First-principles data

We ran PET-OMat-S+D3(BJ) (machine-learned potential) on orthorhombic BiSbS2Br2 in Pmn21 and found that its enthalpy of formation is -0.70 eV per atom. We ran DFT-LDA on TaSnSe4 in P2/m and found that its enthalpy of formation is -0.55 eV per atom. When rhombohedral MgInAlO4 in R3m is calculated with r²SCAN, the enthalpy of formation is -2.67 eV per atom. We ran r2SCAN+D3(BJ) on a sheet of Sb4S3Se3 in Pmn21 (1 layer) and found that its enthalpy of formation is -0.22 eV per atom. We ran GGA-PBE on orthorhombic TiNiGe in Pnma (remark: doubtful: it includes the strain energy of another functional's geometry) and found that its enthalpy of formation is -0.67 eV per atom. We ran MACE-MPA-0 (machine-learned potential) on tetragonal LaYGa2O6 in I-42m and found that its enthalpy of formation is -2.79 eV per atom. When rhombohedral Y2Ni2BiSb in R3m is calculated with MACE-MPA-0 (machine-learned potential), the enthalpy of formation is -0.79 eV per atom. When monoclinic ordered BiSbSe1.5Te0.5S in Pm is calculated with PBE+D3(BJ), the enthalpy of formation is -0.32 eV per atom. When SiC3 in Cc is calculated with r²SCAN, the enthalpy of formation is 0.65 eV per atom. We ran GGA-PBE on In3AlO6 in R3 (remark: doubtful: it includes the strain energy of another functional's geometry) and found that its enthalpy of formation is -1.84 eV per atom. We ran r²SCAN on monoclinic ordered AgAl0.75In0.25Te2 in C2 and found that its enthalpy of formation is -0.42 eV per atom. When cubic ordered Ta0.75Nb0.25C in Pm-3m is calculated with DFT-LDA, the enthalpy of formation is -0.69 eV per atom.